Calculated properties

At the HSE06 on r²SCAN geometries level, a Zn atom (bonded to 4 O; 2.90 Å from the defect) at an O vacancy (charge 0; the missing O was bonded to 3 In; nearest metals In at 1.9 Å, In at 2.0 Å, In at 2.1 Å, Zn at 2.9 Å and Ga at 3.4 Å) in InGaZnO4 (amorphous, quench rate = 3 K/ps) (remark: such values missed their lab check; a learned potential made the glass) shows a quadrupole coupling C_Q of ⁶⁷Zn of 18.7 MHz.